Simulation summary

At the HSE06+D3 level, a two-dimensional crystal of InRhF$_6$ (C2/m) (thickness of 3 layers) shows an E$_{vac}$ − E$_{CBM}$ of 5.03 eV. At the DFT-HSE06 level, a (111)-oriented surface of Cs$_2$ThCl$_6$ (Fm$\bar{3}$m) (18.5 Å slab) shows an E$_{vac}$ − E$_{CBM}$ of 1.38 eV. According to DFT-r2SCAN, a (11$\bar{2}$0)-oriented surface of ilmenite-type calcium tin oxide (8.3 Å slab) has an E$_{vac}$ − E$_{CBM}$ of 3.81 eV. According to DFT-PBEsol, a (001)-oriented surface of cubic dizirconium carbide (4.7 Å slab) has an E$_{vac}$ − E$_{CBM}$ of 3.58 eV. At the DFT (LDA) level, a two-dimensional crystal of PbBi$_2$Po$_4$ (R$\bar{3}$m) (thickness of 2 layers) shows an E$_{vac}$ − E$_{CBM}$ of 4.45 eV. At the DFT-PBEsol level, a slab cut parallel to the (100) plane of CaBi$_2$F$_8$ (roughly 8 angstroms thick, using the ordered phase's crystallographic axes, outermost fluorine atoms replaced by chlorine) shows an E$_{vac}$ − E$_{CBM}$ of 4.77 eV. According to DFT-r2SCAN, a (100)-oriented surface of In$_3$P$_2$As (Pmn2$_1$) (8.4 Å slab) has an E$_{vac}$ − E$_{CBM}$ of 3.89 eV. At the HSE06+D3 level, a two-dimensional crystal of TiSnS$_3$Se (Pm) (thickness of 2 layers) (remark: doubtful) shows an E$_{vac}$ − E$_{CBM}$ of 5.39 eV. At the vdW-DF3-opt1 level, a (100)-oriented surface of SrPSe$_3$ (P2$_1$/c) (11.5 Å slab) shows an E$_{vac}$ − E$_{CBM}$ of 3.48 eV. According to HLE16, a (001)-oriented surface of β-LAH (13.0 Å slab) has an E$_{vac}$ − E$_{CBM}$ of 2.52 eV. At the rev-vdW-DF2 level, a sheet of BiInSb2Te6 (Pm) (2 layers) (remark: doubtful) shows an E$_{vac}$ − E$_{CBM}$ of 5.05 eV. According to rVV10, a slab cut parallel to the (10$\bar{1}$0) plane of AlSiO$_3$ (roughly 8 angstroms thick, using the ordered phase's crystallographic axes, outermost oxygen atoms replaced by selenium) has an E$_{vac}$ − E$_{CBM}$ of 2.73 eV. According to DFT-HSE06, the (11-20) surface of Ga4NP3 (P3m1) (7.4 Å film) has an E$_{vac}$ − E$_{CBM}$ of 3.60 eV. According to DFT-r2SCAN, a (110)-oriented surface of Zn$_2$OSe (I$\bar{4}$2d) (7.2 Å slab) has an E$_{vac}$ − E$_{CBM}$ of 4.13 eV. At the DFT-r2SCAN level, a (001)-oriented surface of B-tantalum(V) oxide (8.1 Å slab) shows an E$_{vac}$ − E$_{CBM}$ of 5.25 eV. Measurements on Ta2O5 (phase not stated) find an electron affinity of 3.3 eV. At the DFT-PBEsol level, a (101)-oriented surface of K$_2$MnCl$_4$Br$_2$ (I4/mmm) (5.7 Å slab) shows an E$_{vac}$ − E$_{CBM}$ of 5.20 eV. According to DFT-PBEsol, a (010)-oriented surface of MgCdZnSe$_3$ (Imm2) (6.2 Å slab) has an E$_{vac}$ − E$_{CBM}$ of 3.83 eV. At the DFT-PBEsol level, a (110)-oriented surface of pyrite-type zinc dioxide (3.4 Å slab) shows an E$_{vac}$ − E$_{CBM}$ of 4.51 eV. According to revTPSS, a (010)-oriented surface of YMoN$_3$ (P2$_1$/m) (7.3 Å slab) has an E$_{vac}$ − E$_{CBM}$ of 2.79 eV. According to optB88-vdW, a (10$\bar{1}$1)-oriented surface of BaCaBiBr (R$\bar{3}$m) (4.5 Å slab) has an E$_{vac}$ − E$_{CBM}$ of 3.04 eV. At the DFT-r2SCAN level, a two-dimensional crystal of ordered Hf$_{0.5}$Ti$_{0.5}$S$_{0.5}$Se$_{1.5}$ (Pm) (thickness of 3 layers) shows an E$_{vac}$ − E$_{CBM}$ of 5.52 eV. According to DFT-r2SCAN, a (101)-oriented surface of BaMg$_2$Bi$_2$ (I4/mmm) (4.4 Å slab) has an E$_{vac}$ − E$_{CBM}$ of 2.98 eV. At the vdW-DF2 level, a two-dimensional crystal of ZnMoO$_4$ (zinc molybdenum oxide) (C2/c) (thickness of 2 layers) shows an E$_{vac}$ − E$_{CBM}$ of 5.34 eV. At the DFT-r2SCAN level, the (11-20) surface of Sr2AgO2Br (R-3m) (8.0 Å film) shows an E$_{vac}$ − E$_{CBM}$ of 1.45 eV.